Computed values

Bi1 Br1 O2 Sr1 in P2$_1$/m, (010) facet, 4.2 Å film | HSE06 | mean distance to the nearest neighbour: 2.321 Å | distance between the film's outermost nuclei: 2.826 Å | shortest distance between two atoms: 2.026 Å
K1 Rh1 Te2 in P$\bar{3}$m1, (10$\bar{1}$0) facet, 17.7 Å film | r2SCAN | mean distance to the nearest neighbour: 2.837 Å | distance between the film's outermost nuclei: 15.99 Å | shortest distance between two atoms: 2.544 Å